Simulation summary

With HSE (33% exact exchange) with charged-cell correction, we obtain for Ga2O3, doped with 10^15.5 cm⁻³ Mg, grown at 750 °C with anion share 1 and 10^0 bar of hydrogen, annealed at 750 °C (remark: hydrogen from H2 or its compound with the anion, whichever gives it the lower chemical potential) an acceptor level of 1.25 eV. Calculations on aluminum-doped GeO2 with a dopant concentration of 10^18.3 cm⁻³, grown at 1100 °C with anion share 0.9 and a hydrogen partial pressure of 10^−0.5 bar with VASP (PBEsol with hybrid band edges) (remark: hydrogen from H2 or its compound with the anion, whichever gives it the lower chemical potential) yield an acceptor level of 0.313 eV. Calculations on 10^20.23 cm⁻³ Ga-doped 4H-SiC from growth at 2200 °C and anion share 1 with VASP (PBEsol with hybrid band edges) yield an acceptor level of 0.454 eV, a log10 of the solubility per cm³ of 19.47 and a supersaturation of 0.598 eV. Calculations on 10^20.15 cm⁻³ Al-doped 4H-SiC from growth at 2200 °C and anion share 1 with HSE06 with charged-cell correction yield an acceptor level of 0.213 eV. Calculations on ZnTe, doped with 10^19.1 cm⁻³ P, grown at 1000 °C with anion share 0.27 with HSE (33% exact exchange) with PBEsol spin-orbit shift yield an acceptor level of 0.0447 eV. With HSE (25% exact exchange in Si, 33% in Ge), we obtain for SiGe grown at 700 °C with 10% Ge and Ga doping of 10^20.1 cm⁻³ an acceptor level of 0.0472 eV. Calculations on ZnO grown in a hydrogen ambient (10^0 bar, 1100 °C, anion share 0.81) with Li at a doping level of 10^15.1 cm⁻³ and given a post-growth anneal at 1100 °C with HSE (33% exact exchange) with charged-cell correction (remark: hydrogen from H2 or its compound with the anion, whichever gives it the lower chemical potential) yield an acceptor level of 0.499 eV. With HSE (25% exact exchange in Si, 33% in Ge), we obtain for SiGe grown at 600 °C with 12% Ge and Ga doping of 10^20 cm⁻³ an acceptor level of 0.0464 eV. Calculations on CuGaO2 with Mg impurities at 10^18.5 cm⁻³, obtained under growth conditions of T = 650 °C, anion share 1 and Cu share 1 with VASP (PBEsol with hybrid band edges) yield an acceptor level of 0.452 eV. Calculations on AlSb:Be (N_Be = 10^20.4 cm⁻³, T_growth = 850 °C, anion share = 0.65) with HSE (33% exact exchange) with PBEsol spin-orbit shift yield an acceptor level of 0.0299 eV. With HSE (33% exact exchange) with PBEsol spin-orbit shift, we obtain for GaSb:Zn (N_Zn = 10^20.6 cm⁻³, T_growth = 700 °C, anion share = 0.73) an acceptor level of 0.0106 eV. Calculations on GaAs:Zn (N_Zn = 10^18.5 cm⁻³, T_growth = 850 °C, anion share = 0) with HSE (33% exact exchange) with charged-cell correction yield an acceptor level of 0.0236 eV. With HSE (33% exact exchange) with PBEsol spin-orbit shift, we obtain for arsenic-doped CdTe containing 50 mol% ZnTe, with a dopant concentration of 10^18.2 cm⁻³, grown at 700 °C and anion share 0.1 an acceptor level of 0.0651 eV. Calculations on WSe2:Nb (N_Nb = 10^20.56 cm⁻³, T_growth = 800 °C, anion share = 0.3) with HSE06 with charged-cell correction yield an acceptor level of 0.139 eV. Calculations on GaSb incorporating 40% AlSb and 10^20.52 zinc atoms per cm³, grown at 700 °C with anion share 0.6 under a hydrogen pressure of 10^−3 bar and subsequently heat-treated at 350 °C with VASP (PBEsol with hybrid band edges) yield an acceptor level of 0.0198 eV and a log10 of the solubility per cm³ of 20.14. Calculations on magnesium-doped AlN containing 50 mol% GaN, with a dopant concentration of 10^19 cm⁻³, grown at 1400 °C and anion share 1 with VASP (PBEsol) yield an acceptor level of 0.235 eV.